{"compound": "the intermediate in the aqueous oxidation of the Si-H bond of SiH2(NH2)-H (a cluster model of hydrogen-rich nitride or polysilazane) by peracetic acid", "system": "3 further explicit waters, etchant at 1 mol/L, multistep oxidation; at this point: adduct", "method": "ωB97M-V/SMD//B3LYP-D4", "Wiberg bond index of the Si–H bond to the leaving group": 0.91, "intrinsic atomic orbital partial charge on the central silicon atom [e]": 0.96, "leaving-hydrogen IAO charge [e]": -0.19, "Wiberg bond order (WBO) of the new silicon–oxygen bond": 0.46}
{"compound": "first transition state in the aqueous oxidation of the Si-H bond of SiF3-H by H2O2 with HF", "system": "3 further explicit waters, etchant at 1 mol/L, its parts already together, multistep oxidation; at this point: Si-O forms and H transfer", "method": "ωB97M-V/SMD//B3LYP-D4", "Wiberg bond index of the Si–H bond to the leaving group": 0.85, "intrinsic atomic orbital partial charge on the central silicon atom [e]": 1.80, "leaving-hydrogen IAO charge [e]": -0.21, "Wiberg index for the partially formed Si-O bond": 0.28}
{"compound": "intermediate in the aqueous oxidation of the Si-H bond of Si(GeH3)3-H (a cluster model of SiGe) by H2O2 with F⁻", "system": "3 further explicit waters, etchant at 1 mol/L, its parts already together, multistep oxidation; at this point: adduct", "method": "ωB97M-V/SMD//B3LYP-D4", "Wiberg bond index of the Si–H bond to the leaving group": 0.90, "intrinsic atomic orbital partial charge on the central silicon atom [e]": 0.48, "leaving-hydrogen IAO charge [e]": -0.15, "Wiberg bond order (WBO) of the new silicon–fluorine bond": 0.29}
{"compound": "first transition state in the aqueous cleavage of the Si-H bond of Si(SiH3)3-H (a cluster model of silicon) by OH⁻", "system": "4 further explicit waters, etchant at 1 mol/L, associative path; at this point: Si-O forms", "method": "ωB97M-V/SMD//B3LYP-D4", "Wiberg bond index of the Si–H bond to the leaving group": 0.81, "intrinsic atomic orbital partial charge on the central silicon atom [e]": 0.12, "leaving-hydrogen IAO charge [e]": -0.23, "Wiberg index for the partially formed Si-O bond": 0.18}
{"compound": "second transition state in the aqueous cleavage of the Si-H bond of SiH(GeH3)(OH)-H (a cluster model of SiGe) by water", "system": "3 further explicit waters, in pure water, associative path; at this point: Si-H breaks and H transfer", "method": "ωB97M-V/SMD//B3LYP-D4", "Wiberg bond index of the Si–H bond to the leaving group": 0.36, "intrinsic atomic orbital partial charge on the central silicon atom [e]": 1.15, "leaving-hydrogen IAO charge [e]": -0.28}
{"compound": "first transition state in the aqueous cleavage of the Si-H bond of Si(OH)3-H by water (helped by NH3)", "system": "3 further explicit waters, etchant at 1 mol/L, associative path; at this point: Si-O forms and H transfer", "method": "ωB97M-V/SMD//B3LYP-D4", "Wiberg bond index of the Si–H bond to the leaving group": 0.80, "intrinsic atomic orbital partial charge on the central silicon atom [e]": 1.62, "leaving-hydrogen IAO charge [e]": -0.27, "Wiberg index for the partially formed Si-O bond": 0.39}
{"compound": "intermediate in the aqueous oxidation of the Si-H bond of Si(SiH3)2(OH)-H (a cluster model of silicon) by H2O2 with F⁻", "system": "3 further explicit waters, etchant at 1 mol/L, its parts already together, multistep oxidation; at this point: adduct", "method": "ωB97M-V/SMD//B3LYP-D4", "Wiberg bond index of the Si–H bond to the leaving group": 0.90, "intrinsic atomic orbital partial charge on the central silicon atom [e]": 0.70, "leaving-hydrogen IAO charge [e]": -0.17}